Calculations on the recoil ejection of HfCl from the surface of reconstructed clean monoclinic HfO₂(001) after O → 2 Cl replacement at a density of 5.7 per nm² (kick along the outward normal to the group HfCl as a whole, which has 2 Hf-O and 3 Hf-Cl bonds to the surface and whose Hf lies 2.26 Å below the highest atom, 1.06 nm² cell at 0 K, one trajectory after a recoil of 10.42 eV, the departing fragment being the kicked atoms with any ligands that hung on them, less any that have broken away) with r2SCAN molecular dynamics (remark: may be off, as the trajectory didn't conserve energy well) yield a retarding force on the leaving fragment at 344.74 fs of 2.67 eV/Å, a retarding force on the leaving fragment at 553.18 fs of -0.09 eV/Å, a retarding force on the leaving fragment at 734.17 fs of 0.59 eV/Å, a retarding force on the leaving fragment at 863.11 fs of -1.17 eV/Å and a retarding force on the leaving fragment at 960.09 fs of 3.11 eV/Å. With r2SCAN molecular dynamics, we obtain for the recoil ejection of AlCl(OH2) from the surface of HCl-modified (3.6 nm⁻²) reconstructed a-Al₂O₃ surface with OH (kick along the outward normal to the group AlCl(OH2) as a whole, which has 3 Al-O bonds to the surface and whose Al lies 1.47 Å below the highest atom, 1.11 nm² cell at 0 K, one trajectory after a recoil of 10.38 eV, the departing fragment being the kicked atoms with any ligands that hung on them, less any that have broken away) (remark: may be off, as the trajectory didn't conserve energy well; a learned potential made the glass) a retarding force on the leaving fragment at 10.3 fs of 3.70 eV/Å, a retarding force on the leaving fragment at 22.3 fs of 4.66 eV/Å, a retarding force on the leaving fragment at 35.8 fs of 4.12 eV/Å, a retarding force on the leaving fragment at 52.3 fs of 2.15 eV/Å, a retarding force on the leaving fragment at 71.8 fs of 2.96 eV/Å and a retarding force on the leaving fragment at 100.3 fs of 0.79 eV/Å.